Relaxed structures from a DFT study of Ga on Si's site next to Sc on Si's site in SiC (P63mc)

They can include metastable forms and reference structures, such as a clean host or a free molecule. Learned potentials proposed many of the starting structures, and made any amorphous part.

A periodic cell (C200GaScSi198), relaxed in r2SCAN:
400
Lattice="15.3893 0 0 -7.6947 13.3275 0 0 0 20.1545" pbc="T T T"
Si 0 0 0.001
Si 3.079 0 0
Si 6.156 0 -0.001
Si 9.235 0.001 -0.001
Si 12.312 0 -0.001
Si -1.539 2.666 -0.001
Si 10.773 2.665 -0.001
Si -3.077 5.33 -0.002
Si -4.616 7.997 -0.001
Si -6.154 10.662 0
Si -3.077 10.662 -0.001
C 0.001 0 1.889
C 3.08 0.001 1.889
C 6.156 0 1.889
C 9.235 0.001 1.887
C 12.312 0 1.888
C -1.538 2.665 1.888
C 1.538 2.668 1.883
C 4.619 2.669 1.881
C 7.696 2.666 1.886
C 10.774 2.665 1.888
C -3.077 5.33 1.887
C 0 5.33 1.884
C 3.079 5.332 1.884
C 6.157 5.331 1.885
C 9.235 5.33 1.886
C -4.616 7.997 1.889
C -1.538 7.995 1.885
C 1.541 7.996 1.882
C 4.617 7.996 1.884
C 7.694 7.994 1.881
C -6.155 10.661 1.89
C -3.076 10.662 1.888
C 0.002 10.663 1.885
C 3.079 10.663 1.885
C 6.154 10.663 1.883
Si 0.002 1.777 2.518
Si 3.08 1.784 2.509
Si 6.156 1.78 2.514
Si 9.234 1.777 2.518
Si 12.313 1.777 2.519
Si -1.538 4.442 2.517
Si 1.54 4.443 2.514
Si 4.618 4.444 2.514
Si 7.695 4.443 2.516
Si 10.773 4.442 2.518
Si -3.077 7.106 2.516
Si 0.003 7.106 2.511
Si 3.079 7.108 2.514
Si 6.156 7.107 2.514
Si 9.232 7.107 2.514
Si -4.613 9.774 2.523
Si -1.536 9.772 2.514
Si 1.542 9.772 2.511
Si 4.617 9.773 2.514
Si 7.691 9.769 2.509
Si -6.154 12.439 2.521
Si -3.076 12.437 2.523
Si 0.002 12.44 2.516
Si 3.079 12.439 2.517
Si 6.157 12.439 2.518
C 0.002 1.778 4.414
C 3.08 1.794 4.394
C 6.156 1.784 4.406
C 9.234 1.778 4.414
C 12.313 1.777 4.414
C -1.538 4.442 4.413
C 1.541 4.446 4.408
C 4.618 4.448 4.409
C 7.694 4.444 4.411
C 10.773 4.443 4.414
C -3.077 7.106 4.41
C 0.008 7.104 4.403
C 3.08 7.108 4.409
C 6.153 7.106 4.409
C 9.229 7.106 4.407
C -4.613 9.774 4.421
C -1.528 9.768 4.404
C 1.547 9.77 4.404
C 4.616 9.772 4.408
C 7.682 9.764 4.394
C -6.153 12.439 4.415
C -3.076 12.436 4.421
C 0.002 12.44 4.41
C 3.079 12.44 4.413
C 6.157 12.439 4.414
Si 0.004 -0.001 5.038
Si 3.08 0.021 5.029
Si 6.155 0.009 5.03
Si 9.234 0.001 5.037
Si 12.313 0 5.037
Si -1.537 2.666 5.037
Si 1.541 2.671 5.032
Si 4.618 2.674 5.033
Si 7.695 2.668 5.035
Si 10.773 2.666 5.037
Si -3.077 5.331 5.038
Si 0.002 5.33 5.034
Si 3.079 5.333 5.034
Si 6.156 5.332 5.035
Si 9.232 5.331 5.035
Si -1.531 7.99 5.027
Si 1.542 7.996 5.033
Si 4.617 7.997 5.034
Si 7.69 7.993 5.034
Si 10.767 7.993 5.032
Si 0.009 10.66 5.025
Si 3.08 10.662 5.033
Si 6.154 10.66 5.032
Si 9.219 10.653 5.029
Si -3.063 10.656 5.057
C 0.004 -0.001 6.929
C 6.16 0.019 6.909
C 9.236 0.001 6.927
C 12.313 0 6.927
C 3.084 0.123 6.881
C -1.538 2.665 6.927
C 1.534 2.686 6.921
C 4.628 2.689 6.924
C 7.697 2.671 6.923
C 10.774 2.665 6.926
C -3.076 5.328 6.928
C 0.006 5.328 6.922
C 3.08 5.335 6.924
C 6.156 5.332 6.925
C 9.231 5.327 6.923
C -1.512 7.97 6.905
C 1.546 7.993 6.922
C 4.616 7.994 6.924
C 7.681 7.976 6.924
C 10.761 7.984 6.91
C -2.981 10.605 6.946
C 9.129 10.594 6.88
C 0.036 10.651 6.904
C 3.084 10.658 6.921
C 6.137 10.656 6.921
Si 1.541 0.911 7.549
Si 4.616 0.913 7.545
Si -3.066 8.82 7.544
Si 9.216 8.873 7.547
Ga -4.656 11.577 7.505
Si -1.477 11.578 7.541
Si 7.698 0.899 7.557
Si 10.774 0.891 7.558
Si 13.852 0.889 7.557
Si -0.001 3.559 7.556
Si 3.081 3.561 7.555
Si 6.16 3.563 7.556
Si 9.235 3.554 7.557
Si 12.311 3.553 7.558
Si -1.531 6.207 7.56
Si 1.541 6.219 7.557
Si 4.618 6.219 7.556
Si 7.691 6.212 7.556
Si 10.767 6.213 7.558
Si 0.005 8.881 7.552
Si 3.08 8.884 7.557
Si 6.153 8.88 7.556
Si 7.679 11.542 7.55
Si 1.554 11.552 7.56
Si 4.613 11.552 7.557
C 1.509 0.93 9.448
C -3.067 8.667 9.38
C 0.006 8.881 9.448
C 7.644 11.556 9.449
C -1.329 11.656 9.376
C 4.619 0.89 9.451
C 7.716 0.921 9.452
C 10.777 0.891 9.453
C 13.845 0.892 9.453
C 12.312 3.55 9.453
C -0.001 3.553 9.451
C 3.081 3.558 9.453
C 6.159 3.558 9.454
C 9.236 3.552 9.452
C -1.516 6.184 9.453
C 1.544 6.216 9.453
C 4.619 6.218 9.453
C 7.693 6.215 9.454
C 10.754 6.186 9.453
C 3.083 8.881 9.453
C 6.154 8.88 9.454
C 9.233 8.882 9.452
C 1.583 11.55 9.453
C 4.617 11.552 9.451
C -4.944 11.736 9.454
Sc -3.139 10.705 9.905
Si 6.187 0.02 10.076
Si 9.24 0.001 10.076
Si 12.311 0 10.079
Si 15.38 0.005 10.079
Si 3.052 0.078 10.12
Si -1.539 2.667 10.078
Si 1.538 2.69 10.085
Si 4.622 2.671 10.08
Si 7.702 2.678 10.08
Si 10.773 2.665 10.077
Si -3.076 5.326 10.075
Si 0.011 5.322 10.082
Si 3.082 5.333 10.079
Si 6.155 5.331 10.079
Si 9.228 5.318 10.08
Si -1.529 7.964 10.071
Si 1.542 7.994 10.076
Si 4.617 7.991 10.079
Si 7.693 7.988 10.08
Si 10.775 7.961 10.073
Si 6.134 10.649 10.086
Si 9.152 10.642 10.12
Si 0.036 10.664 10.074
Si 3.092 10.654 10.083
C -0.001 0.001 11.967
C 3.074 0.022 11.995
C 6.157 0.004 11.968
C 9.234 0 11.966
C 12.311 0 11.967
C -1.539 2.666 11.967
C 1.539 2.674 11.973
C 4.617 2.67 11.97
C 7.695 2.669 11.969
C 10.773 2.666 11.966
C -3.078 5.331 11.965
C 0.003 5.332 11.97
C 3.079 5.333 11.968
C 6.155 5.331 11.968
C 9.231 5.329 11.969
C -1.538 7.995 11.964
C 1.539 7.997 11.966
C 4.616 7.995 11.968
C 7.692 7.994 11.97
C 10.77 7.994 11.967
C 0.003 10.662 11.965
C 3.079 10.66 11.97
C 6.149 10.658 11.973
C 9.213 10.654 11.994
C -3.089 10.67 12.075
Si 0 1.78 12.599
Si 3.078 1.79 12.615
Si 6.157 1.778 12.6
Si 9.233 1.777 12.597
Si 12.311 1.778 12.597
Si -1.539 4.445 12.597
Si 1.539 4.448 12.603
Si 4.618 4.445 12.6
Si 7.695 4.443 12.601
Si 10.772 4.443 12.596
Si -3.078 7.111 12.595
Si -0.003 7.111 12.598
Si 3.076 7.109 12.598
Si 6.155 7.106 12.6
Si 9.235 7.107 12.599
Si -4.611 9.776 12.611
Si -1.554 9.782 12.597
Si 1.536 9.774 12.599
Si 4.613 9.77 12.604
Si 7.684 9.766 12.616
Si -6.159 12.441 12.606
Si -3.077 12.434 12.612
Si -0.002 12.438 12.596
Si 3.077 12.438 12.597
Si 6.154 12.438 12.599
C 0 1.778 14.494
C 3.077 1.786 14.505
C 6.156 1.781 14.495
C 9.234 1.777 14.492
C 12.311 1.777 14.492
C -1.539 4.443 14.493
C 1.539 4.445 14.497
C 4.617 4.445 14.495
C 7.694 4.443 14.496
C 10.773 4.443 14.492
C -3.079 7.11 14.493
C 0.001 7.108 14.494
C 3.077 7.109 14.494
C 6.154 7.108 14.495
C 9.231 7.107 14.495
C -4.63 9.767 14.51
C -1.53 9.769 14.503
C 1.54 9.774 14.494
C 4.615 9.773 14.497
C 7.687 9.771 14.505
C -6.156 12.44 14.5
C -0.001 12.439 14.494
C 3.077 12.439 14.493
C 6.155 12.439 14.494
C -3.078 12.455 14.511
Si 0 0.001 15.119
Si 3.078 0.005 15.124
Si 6.155 0.004 15.122
Si 9.232 0 15.115
Si 12.311 0.001 15.116
Si -1.54 2.667 15.115
Si 1.537 2.669 15.121
Si 4.618 2.669 15.12
Si 7.695 2.666 15.116
Si 10.772 2.666 15.115
Si -3.078 5.333 15.115
Si -0.001 5.333 15.116
Si 3.078 5.333 15.117
Si 6.156 5.332 15.117
Si 9.233 5.331 15.116
Si -1.538 7.998 15.118
Si 1.538 7.997 15.116
Si 4.616 7.996 15.118
Si 7.693 7.994 15.12
Si 10.769 7.996 15.121
Si -3.079 10.663 15.107
Si -0.001 10.661 15.118
Si 3.076 10.663 15.117
Si 6.152 10.662 15.121
Si 9.23 10.66 15.124
C -0.001 0.001 17.007
C 3.076 0.002 17.011
C 6.158 0.002 17.01
C 9.234 0.001 17.005
C 12.311 0.001 17.005
C -1.54 2.666 17.004
C 1.537 2.667 17.008
C 4.618 2.667 17.008
C 7.696 2.666 17.006
C 10.773 2.666 17.004
C -3.078 5.331 17.005
C -0.001 5.332 17.005
C 3.078 5.332 17.005
C 6.156 5.331 17.005
C 9.234 5.331 17.005
C -1.539 7.995 17.008
C 1.539 7.997 17.005
C 4.616 7.997 17.006
C 7.694 7.996 17.008
C 10.772 7.994 17.01
C -3.078 10.663 17.004
C 0.001 10.664 17.008
C 3.077 10.663 17.005
C 6.154 10.663 17.008
C 9.231 10.663 17.011
Si 1.538 0.889 17.638
Si 4.617 0.889 17.637
Si 7.696 0.889 17.637
Si 10.772 0.889 17.634
Si 13.85 0.889 17.636
Si -0.002 3.555 17.635
Si 3.078 3.555 17.635
Si 6.157 3.555 17.635
Si 9.234 3.554 17.635
Si 12.311 3.555 17.634
Si -1.54 6.22 17.635
Si 1.538 6.22 17.634
Si 4.617 6.22 17.635
Si 7.695 6.219 17.635
Si 10.773 6.219 17.637
Si -3.078 8.887 17.634
Si -0.001 8.886 17.634
Si 3.077 8.886 17.634
Si 6.155 8.885 17.635
Si 9.234 8.885 17.637
Si -4.616 11.551 17.636
Si -1.54 11.551 17.635
Si 1.538 11.552 17.635
Si 4.615 11.552 17.635
Si 7.694 11.552 17.638
C 1.539 0.889 19.533
C 4.617 0.889 19.532
C 7.696 0.889 19.532
C 10.773 0.889 19.53
C 13.851 0.889 19.531
C -0.001 3.554 19.529
C 3.078 3.555 19.529
C 6.158 3.555 19.529
C 9.235 3.554 19.53
C 12.312 3.554 19.53
C -1.539 6.219 19.53
C 1.539 6.219 19.529
C 4.617 6.22 19.529
C 7.696 6.218 19.529
C 10.773 6.219 19.532
C -3.078 8.885 19.531
C 0 8.885 19.529
C 3.078 8.886 19.529
C 6.156 8.885 19.529
C 9.234 8.885 19.532
C -4.616 11.551 19.532
C -1.539 11.551 19.531
C 1.54 11.552 19.53
C 4.616 11.552 19.529
C 7.695 11.551 19.533
Si 4.618 2.667 20.15
Si 1.539 7.996 20.149
Si 7.695 7.995 20.15
Si 1.538 2.666 20.151
Si 7.696 2.666 20.152
Si 0 5.331 20.151
Si 3.078 5.331 20.15
Si 6.157 5.331 20.151
Si 9.235 5.33 20.152
Si -1.539 7.996 20.151
Si 4.617 7.997 20.15
Si 0 10.663 20.151
Si 3.078 10.663 20.151
Si 6.155 10.663 20.151

A periodic cell (C200GaScSi198, charge -1, net moment 1 μB), relaxed in r2SCAN:
400
Lattice="15.3893 0 0 -7.6947 13.3275 0 0 0 20.1545" pbc="T T T"
Si -0.001 0 0.002
Si 3.078 -0.001 0.003
Si 6.155 -0.001 0.002
Si 9.234 0.001 0
Si 12.311 0.001 0
Si -1.54 2.666 0
Si 1.537 2.666 -0.002
Si 7.695 2.666 0
Si 10.772 2.666 0
Si -3.078 5.331 0
Si 6.156 5.331 -0.002
Si 9.234 5.33 0
Si -4.617 7.998 0.002
Si -1.54 7.997 -0.001
Si -6.155 10.662 0.003
Si -3.078 10.662 0.003
Si 0 10.663 -0.001
Si 6.154 10.663 -0.002
C 0 0 1.89
C 3.079 0.001 1.891
C 6.155 0 1.89
C 9.234 0 1.888
C 12.312 0 1.889
C -1.539 2.665 1.889
C 1.537 2.667 1.883
C 4.619 2.668 1.882
C 7.696 2.666 1.887
C 10.773 2.665 1.889
C -3.078 5.33 1.888
C 0 5.33 1.885
C 3.078 5.331 1.885
C 6.156 5.331 1.885
C 9.234 5.33 1.887
C -4.617 7.998 1.89
C -1.538 7.995 1.886
C 1.54 7.996 1.882
C 4.617 7.996 1.885
C 7.693 7.994 1.882
C -6.156 10.661 1.891
C -3.077 10.661 1.89
C 0.002 10.662 1.886
C 3.079 10.663 1.885
C 6.153 10.663 1.883
Si 0.001 1.777 2.52
Si 3.079 1.783 2.512
Si 6.155 1.779 2.517
Si 9.234 1.777 2.52
Si 12.312 1.777 2.521
Si -1.539 4.443 2.52
Si 1.539 4.443 2.516
Si 4.617 4.443 2.517
Si 7.695 4.443 2.518
Si 10.773 4.443 2.52
Si -3.078 7.108 2.52
Si 0.002 7.107 2.514
Si 3.078 7.108 2.516
Si 6.155 7.107 2.517
Si 9.232 7.108 2.517
Si -4.614 9.775 2.529
Si -1.537 9.772 2.519
Si 1.541 9.772 2.514
Si 4.617 9.773 2.516
Si 7.69 9.77 2.512
Si -6.155 12.439 2.525
Si -3.078 12.436 2.529
Si 0.001 12.439 2.52
Si 3.078 12.439 2.52
Si 6.156 12.439 2.52
C 0.001 1.777 4.415
C 3.079 1.793 4.395
C 6.156 1.782 4.408
C 9.234 1.777 4.415
C 12.312 1.777 4.415
C -1.538 4.442 4.414
C 1.54 4.445 4.408
C 4.618 4.446 4.41
C 7.694 4.443 4.412
C 10.773 4.442 4.415
C -3.077 7.106 4.412
C 0.007 7.103 4.404
C 3.08 7.107 4.409
C 6.153 7.105 4.41
C 9.229 7.106 4.408
C -4.613 9.775 4.425
C -1.529 9.768 4.407
C 1.547 9.77 4.404
C 4.615 9.771 4.408
C 7.682 9.765 4.395
C -6.154 12.438 4.416
C -3.077 12.435 4.425
C 0.002 12.439 4.412
C 3.079 12.438 4.414
C 6.156 12.438 4.415
Si 3.079 0.02 5.036
Si 6.155 0.005 5.035
Si 9.233 -0.001 5.04
Si -1.537 2.665 5.039
Si 1.542 2.67 5.035
Si 4.617 2.671 5.036
Si 7.694 2.667 5.037
Si 10.773 2.666 5.039
Si -3.077 5.332 5.04
Si 0.003 5.331 5.035
Si 3.079 5.332 5.035
Si 6.155 5.331 5.037
Si 9.232 5.331 5.037
Si -1.529 7.99 5.029
Si 1.542 7.995 5.033
Si 4.617 7.995 5.035
Si 7.69 7.994 5.036
Si 10.768 7.995 5.035
Si 0.01 10.657 5.029
Si 3.08 10.659 5.035
Si 6.153 10.657 5.035
Si 9.217 10.651 5.036
Si -7.69 13.325 5.042
Si 4.618 13.326 5.039
Si -3.062 10.653 5.069
C 0.002 -0.001 6.931
C 6.159 0.015 6.912
C 9.236 0 6.929
C 12.312 0 6.928
C 3.079 0.121 6.883
C -1.539 2.666 6.928
C 1.532 2.686 6.922
C 4.627 2.686 6.925
C 7.697 2.67 6.924
C 10.773 2.665 6.927
C -3.077 5.329 6.929
C 0.005 5.328 6.922
C 3.08 5.334 6.924
C 6.156 5.331 6.925
C 9.231 5.327 6.924
C -1.513 7.969 6.906
C 1.546 7.993 6.922
C 4.615 7.994 6.924
C 7.682 7.978 6.925
C 10.761 7.986 6.912
C 9.129 10.601 6.883
C 0.037 10.654 6.906
C 3.083 10.659 6.922
C 6.134 10.658 6.922
C -2.98 10.606 6.952
Si 1.544 0.909 7.547
Si 4.614 0.905 7.545
Si -3.06 8.824 7.541
Si 0.005 8.882 7.549
Si 9.218 8.88 7.545
Si 7.68 11.536 7.547
Ga -4.646 11.567 7.502
Si -1.477 11.566 7.541
Si 7.695 0.894 7.559
Si 10.773 0.889 7.558
Si 13.853 0.887 7.557
Si 0 3.559 7.555
Si 3.08 3.558 7.554
Si 6.159 3.56 7.556
Si 9.233 3.554 7.557
Si 12.312 3.553 7.558
Si -1.529 6.209 7.558
Si 1.541 6.219 7.555
Si 4.618 6.219 7.555
Si 7.691 6.214 7.556
Si 10.768 6.217 7.559
Si 3.08 8.884 7.555
Si 6.153 8.882 7.554
Si 1.553 11.547 7.558
Si 4.613 11.548 7.555
C -3.072 8.661 9.377
C 0.003 8.883 9.447
C -1.342 11.657 9.377
C 1.512 0.93 9.45
C 4.619 0.891 9.453
C 7.714 0.924 9.454
C 10.776 0.891 9.453
C 13.845 0.892 9.454
C 12.311 3.55 9.453
C -0.001 3.554 9.453
C 3.08 3.558 9.454
C 6.158 3.558 9.454
C 9.235 3.553 9.453
C -1.516 6.184 9.454
C 1.543 6.218 9.453
C 4.618 6.219 9.453
C 7.692 6.216 9.454
C 10.752 6.185 9.454
C 3.082 8.883 9.453
C 6.153 8.881 9.454
C 9.233 8.882 9.453
C 1.581 11.549 9.454
C 4.616 11.552 9.453
C 7.645 11.554 9.45
C -4.928 11.73 9.462
Sc -3.135 10.695 9.908
Si 6.186 0.017 10.069
Si 9.238 0.001 10.073
Si 12.31 0 10.075
Si 15.381 0.005 10.074
Si 3.051 0.077 10.115
Si -1.54 2.667 10.075
Si 1.534 2.687 10.081
Si 4.62 2.669 10.077
Si 7.702 2.677 10.078
Si 10.772 2.666 10.075
Si -3.077 5.327 10.073
Si 0.008 5.322 10.079
Si 3.08 5.333 10.076
Si 6.155 5.332 10.077
Si 9.227 5.319 10.078
Si -1.533 7.965 10.067
Si 1.538 7.997 10.073
Si 4.616 7.994 10.076
Si 7.693 7.992 10.077
Si 10.773 7.961 10.069
Si 9.154 10.647 10.115
Si 0.03 10.673 10.067
Si 3.09 10.66 10.079
Si 6.135 10.655 10.081
C -0.002 0.001 11.966
C 3.074 0.021 11.995
C 6.156 0.004 11.967
C 9.233 0.001 11.965
C 12.31 0 11.966
C -1.539 2.667 11.966
C 1.538 2.674 11.972
C 4.617 2.67 11.97
C 7.694 2.67 11.97
C 10.772 2.666 11.966
C -3.079 5.331 11.965
C 0.002 5.332 11.97
C 3.078 5.333 11.968
C 6.154 5.332 11.968
C 9.23 5.329 11.97
C -1.539 7.996 11.964
C 1.538 7.997 11.966
C 4.615 7.996 11.968
C 7.691 7.995 11.97
C 10.769 7.994 11.967
C 0.001 10.663 11.964
C 3.078 10.66 11.97
C 6.148 10.659 11.972
C 9.213 10.655 11.995
C -3.089 10.669 12.083
Si 0 1.779 12.597
Si 3.077 1.789 12.613
Si 6.156 1.776 12.597
Si 9.232 1.777 12.595
Si 12.311 1.778 12.595
Si -1.54 4.445 12.595
Si 1.538 4.447 12.601
Si 4.617 4.445 12.598
Si 7.693 4.443 12.6
Si 10.772 4.444 12.595
Si -3.079 7.112 12.593
Si -0.004 7.112 12.595
Si 3.075 7.11 12.596
Si 6.154 7.107 12.598
Si 9.234 7.109 12.597
Si -4.612 9.777 12.611
Si -1.555 9.783 12.596
Si 1.533 9.776 12.595
Si 4.612 9.772 12.601
Si 7.684 9.768 12.613
Si -6.158 12.441 12.603
Si -3.078 12.433 12.611
Si -0.004 12.438 12.593
Si 3.075 12.438 12.595
Si 6.154 12.438 12.597
C -0.001 1.778 14.494
C 3.076 1.786 14.505
C 6.155 1.781 14.496
C 9.233 1.778 14.493
C 12.311 1.778 14.492
C -1.54 4.444 14.493
C 1.538 4.445 14.497
C 4.616 4.445 14.495
C 7.693 4.443 14.496
C 10.772 4.443 14.493
C -3.079 7.11 14.494
C 0 7.108 14.493
C 3.076 7.109 14.493
C 6.153 7.108 14.495
C 9.23 7.107 14.496
C -4.632 9.767 14.513
C -1.53 9.768 14.504
C 1.539 9.774 14.493
C 4.614 9.773 14.497
C 7.686 9.771 14.505
C -6.157 12.44 14.5
C -0.002 12.44 14.494
C 3.076 12.44 14.493
C 6.155 12.439 14.494
C -3.079 12.456 14.513
Si -0.001 0 15.118
Si 3.078 0.005 15.124
Si 6.154 0.004 15.121
Si 9.23 0 15.114
Si 12.31 0.001 15.114
Si -1.54 2.667 15.114
Si 1.537 2.669 15.12
Si 4.617 2.669 15.12
Si 7.694 2.666 15.116
Si 10.771 2.666 15.114
Si -3.079 5.334 15.114
Si -0.002 5.334 15.115
Si 3.077 5.333 15.116
Si 6.155 5.332 15.116
Si 9.233 5.332 15.116
Si -1.539 7.999 15.117
Si 1.537 7.998 15.114
Si 4.615 7.996 15.116
Si 7.692 7.995 15.12
Si 10.769 7.996 15.121
Si -3.079 10.663 15.106
Si -0.002 10.661 15.117
Si 3.075 10.662 15.115
Si 6.152 10.662 15.12
Si 9.229 10.659 15.124
C -0.002 0.001 17.008
C 3.075 0.002 17.012
C 6.157 0.002 17.011
C 9.233 0.001 17.005
C 12.31 0.001 17.005
C -1.54 2.666 17.005
C 1.536 2.667 17.008
C 4.617 2.667 17.008
C 7.695 2.666 17.006
C 10.772 2.666 17.004
C -3.079 5.331 17.005
C -0.002 5.332 17.005
C 3.077 5.332 17.005
C 6.155 5.331 17.006
C 9.234 5.331 17.006
C -1.54 7.995 17.008
C 1.538 7.997 17.005
C 4.616 7.997 17.005
C 7.694 7.996 17.008
C 10.771 7.994 17.011
C -3.079 10.663 17.005
C 0 10.664 17.008
C 3.076 10.663 17.005
C 6.153 10.664 17.008
C 9.23 10.664 17.012
Si 1.537 0.889 17.639
Si 4.616 0.888 17.638
Si 7.695 0.889 17.638
Si 10.771 0.889 17.635
Si 13.849 0.889 17.636
Si -0.002 3.555 17.635
Si 3.077 3.555 17.636
Si 6.156 3.554 17.636
Si 9.233 3.554 17.635
Si 12.31 3.555 17.635
Si -1.541 6.22 17.636
Si 1.537 6.22 17.634
Si 4.616 6.22 17.635
Si 7.695 6.219 17.636
Si 10.772 6.22 17.638
Si -3.079 8.887 17.636
Si -0.002 8.886 17.635
Si 3.076 8.886 17.634
Si 6.155 8.886 17.636
Si 9.233 8.885 17.638
Si -4.617 11.551 17.637
Si -1.541 11.551 17.636
Si 1.537 11.552 17.636
Si 4.615 11.552 17.635
Si 7.693 11.552 17.639
C 1.538 0.889 19.534
C 4.617 0.889 19.533
C 7.695 0.889 19.533
C 10.772 0.889 19.531
C 13.85 0.889 19.531
C -0.002 3.554 19.529
C 3.077 3.554 19.53
C 6.157 3.555 19.53
C 9.234 3.554 19.53
C 12.311 3.554 19.531
C -1.54 6.219 19.531
C 1.538 6.219 19.529
C 4.617 6.22 19.529
C 7.695 6.218 19.53
C 10.772 6.219 19.533
C -3.078 8.886 19.532
C 0 8.885 19.53
C 3.078 8.886 19.529
C 6.155 8.886 19.53
C 9.233 8.885 19.533
C -4.617 11.551 19.533
C -1.54 11.551 19.532
C 1.539 11.552 19.531
C 4.616 11.552 19.529
C 7.694 11.551 19.534
Si 4.617 2.666 20.152
Si -0.001 5.331 20.152
Si 3.077 5.331 20.152
Si 1.539 7.997 20.151
Si 4.616 7.997 20.152
Si 7.694 7.996 20.152
Si 3.078 10.663 20.152
